Computed values

Q: What does HSE06 give for an interstitial carbon atom in rutile TiO₂ (P4₂/mnm) (remark: a lower state may be missing; this method missed its lab check on levels)?
A: The zero-phonon line energy E_ZPL for capture of a hole by the defect with charge +3 is 3.02 eV, the Franck-Condon shift dFC for capture of a hole by a center of charge +3 is 1.07 eV, the average phonon energy ⟨ħω⟩ for hole trapping at a defect of charge +3 is 85 meV, the lower limit of the Huang-Rhys parameter for hole capture at q = +3 is 12.6, the classical NMP hole-capture barrier (initial charge state +3) is 0.89 eV and the luminescence peak if a centre of charge +3 captures a hole radiatively is 1.95 eV.

Task: estimate the HSE06 result for a chromium-for-gallium substitution in wurtzite GaN (P6₃mc) (remark: this method missed its lab check on levels).
Answer: zero-phonon line energy E_ZPL for capture of a hole by the defect with charge 0 2.02 eV, Franck-Condon shift dFC for capture of a hole by a center of charge 0 0.72 eV, average phonon energy ⟨ħω⟩ for hole trapping at a defect of charge 0 76 meV, lower limit of the Huang-Rhys parameter for hole capture at q = 0 9.5, classical NMP hole-capture barrier (initial charge state 0) 0.58 eV and luminescence peak if a centre of charge 0 captures a hole radiatively 1.30 eV

Task: estimate the DD-RSH-CAM result for an interstitial iron atom in α-Si₃N₄ (remark: a lower state may be missing; this method missed its lab check on levels).
Answer: ZPL of the conduction-band-to-defect transition (initial charge state +2) 3.80 eV, structural relaxation energy after a defect of charge +2 captures an electron 0.69 eV, mean phonon energy ħω for electron capture at q = +2 81 meV, classical barrier for electron capture by multiphonon emission at a center of charge +2 3.50 eV, luminescence band maximum for radiative capture of an electron by the defect with charge +2 3.11 eV and full width at half maximum of the emission band at room temperature for electron capture at charge +2 0.58 eV

Q: What does HSE06 give for a gold-for-silicon substitution in zinc-blende Ge₀.₅Si₀.₅?
A: The zero-phonon line energy E_ZPL for capture of a hole by the defect with charge -1 is 0.61 eV.

Task: estimate the DD-RSH-CAM result for an interstitial carbon atom in zeta-Nb₂O₅ (remark: a lower state may be missing; this method missed its lab check on levels).
Answer: zero-phonon line energy E_ZPL for capture of a hole by the defect with charge +3 3.90 eV, Franck-Condon shift dFC for capture of a hole by a center of charge +3 1.18 eV, average phonon energy ⟨ħω⟩ for hole trapping at a defect of charge +3 90 meV, lower limit of the Huang-Rhys parameter for hole capture at q = +3 13.0, classical NMP hole-capture barrier (initial charge state +3) 1.57 eV and luminescence peak if a centre of charge +3 captures a hole radiatively 2.72 eV

Task: estimate the r2SCAN with HSE06 band edges result for a tantalum-for-hafnium substitution in ordered Hf₀.₅Zr₀.₅O₂ (P2₁) (an ordered alloy) (remark: this method missed its lab check on levels).
Answer: zero-phonon line energy E_ZPL for capture of a hole by the defect with charge 0 4.60 eV, Franck-Condon shift dFC for capture of a hole by a center of charge 0 0.77 eV, average phonon energy ⟨ħω⟩ for hole trapping at a defect of charge 0 76 meV, lower limit of the Huang-Rhys parameter for hole capture at q = 0 10.1, classical NMP hole-capture barrier (initial charge state 0) 4.75 eV and PL FWHM (300 K, hole capture, initial charge 0) 0.60 eV

Q: What does HSE06 give for a rhodium-for-boron substitution in h-BN (P6₃/mmc)?
A: The zero-phonon line energy E_ZPL for capture of a hole by the defect with charge -1 is 3.75 eV, the Franck-Condon shift dFC for capture of a hole by a center of charge -1 is 0.64 eV, the average phonon energy ⟨ħω⟩ for hole trapping at a defect of charge -1 is 98 meV, the lower limit of the Huang-Rhys parameter for hole capture at q = -1 is 6.5, the classical NMP hole-capture barrier (initial charge state -1) is 3.78 eV and the luminescence peak if a centre of charge -1 captures a hole radiatively is 3.11 eV.

Q: What does r2SCAN with HSE06 band edges + a polaron self-interaction correction give for Mg on Al's site in alpha-Al2O3 (R-3c) (remark: this method missed its lab check on levels)?
A: The ZPL of the conduction-band-to-defect transition (initial charge state 0) is 6.52 eV, the structural relaxation energy after a defect of charge 0 captures an electron is 1.40 eV, the mean phonon energy ħω for electron capture at q = 0 is 76 meV, the lower limit on the Huang–Rhys factor for electron capture by a center of charge 0 is 18.3, the classical barrier for electron capture by multiphonon emission at a center of charge 0 is 4.68 eV and the full width at half maximum of the emission band at room temperature for electron capture at charge 0 is 0.81 eV.

Task: estimate the DD-RSH-CAM result for interstitial Ru in wurtzite InN (P63mc) (remark: an unsure finite-size correction; a lower state may be missing; this method missed its lab check on levels).
Answer: zero-phonon line energy E_ZPL for capture of a hole by the defect with charge +2 0.41 eV, Franck-Condon shift dFC for capture of a hole by a center of charge +2 0.56 eV, average phonon energy ⟨ħω⟩ for hole trapping at a defect of charge +2 42 meV and classical NMP hole-capture barrier (initial charge state +2) 0.01 eV

Task: estimate the DD-RSH-CAM result for a sodium-for-gallium substitution in α-Ga₂O₃ (R-3c).
Answer: ZPL of the conduction-band-to-defect transition (initial charge state -1) 3.60 eV, structural relaxation energy after a defect of charge -1 captures an electron 1.40 eV, mean phonon energy ħω for electron capture at q = -1 61 meV, lower limit on the Huang–Rhys factor for electron capture by a center of charge -1 22.9, classical barrier for electron capture by multiphonon emission at a center of charge -1 0.86 eV and luminescence band maximum for radiative capture of an electron by the defect with charge -1 2.20 eV

Task: estimate the HSE06 result for a ruthenium-for-molybdenum substitution in 3R-MoS₂.
Answer: ZPL of the conduction-band-to-defect transition (initial charge state +1) 1.02 eV, structural relaxation energy after a defect of charge +1 captures an electron 0.20 eV, mean phonon energy ħω for electron capture at q = +1 25 meV, lower limit on the Huang–Rhys factor for electron capture by a center of charge +1 8.2, classical barrier for electron capture by multiphonon emission at a center of charge +1 0.82 eV and luminescence band maximum for radiative capture of an electron by the defect with charge +1 0.82 eV

Q: What does HSE06 give for an interstitial nickel atom in Ta₃N₅ (Cmcm) (remark: a lower state may be missing; this method missed its lab check on levels)?
A: The zero-phonon line energy E_ZPL for capture of a hole by the defect with charge +1 is 1.19 eV, the Franck-Condon shift dFC for capture of a hole by a center of charge +1 is 0.90 eV, the average phonon energy ⟨ħω⟩ for hole trapping at a defect of charge +1 is 39 meV and the classical NMP hole-capture barrier (initial charge state +1) is 0.02 eV.

Task: estimate the r2SCAN with HSE06 band edges result for substitutional hydrogen in c-Si (remark: not converged with the cell's size; this method missed its lab check on levels).
Answer: ZPL of the conduction-band-to-defect transition (initial charge state +1) 0.82 eV, structural relaxation energy after a defect of charge +1 captures an electron 0.18 eV, mean phonon energy ħω for electron capture at q = +1 54 meV, lower limit on the Huang–Rhys factor for electron capture by a center of charge +1 3.4, classical barrier for electron capture by multiphonon emission at a center of charge +1 0.55 eV and full width at half maximum of the emission band at room temperature for electron capture at charge +1 0.26 eV

Q: What does DD-RSH-CAM give for a phosphorus-for-selenium substitution in GeAsSe (Pnna) (remark: this method missed its lab check on levels)?
A: The ZPL of the conduction-band-to-defect transition (initial charge state 0) is 1.28 eV, the structural relaxation energy after a defect of charge 0 captures an electron is 0.20 eV, the mean phonon energy ħω for electron capture at q = 0 is 26 meV, the lower limit on the Huang–Rhys factor for electron capture by a center of charge 0 is 7.4, the classical barrier for electron capture by multiphonon emission at a center of charge 0 is 1.51 eV and the luminescence band maximum for radiative capture of an electron by the defect with charge 0 is 1.09 eV.

Q: What does r2SCAN with HSE06 band edges give for interstitial Ti in hexagonal La2O3 (P-3m1) (remark: a lower state may be missing)?
A: The zero-phonon line energy E_ZPL for capture of a hole by the defect with charge +2 is 2.84 eV, the Franck-Condon shift dFC for capture of a hole by a center of charge +2 is 1.38 eV, the average phonon energy ⟨ħω⟩ for hole trapping at a defect of charge +2 is 42 meV, the classical NMP hole-capture barrier (initial charge state +2) is 0.38 eV and the PL FWHM (300 K, hole capture, initial charge +2) is 0.69 eV.

Q: What does r2SCAN with HSE06 band edges give for C on Hf's site in HfO2 (Pca21) (remark: a charge may not be stable)?
A: The zero-phonon line energy E_ZPL for capture of a hole by the defect with charge -3 is 4.77 eV, the Franck-Condon shift dFC for capture of a hole by a center of charge -3 is 1.38 eV, the average phonon energy ⟨ħω⟩ for hole trapping at a defect of charge -3 is 80 meV, the classical NMP hole-capture barrier (initial charge state -3) is 2.07 eV and the PL FWHM (300 K, hole capture, initial charge -3) is 0.82 eV.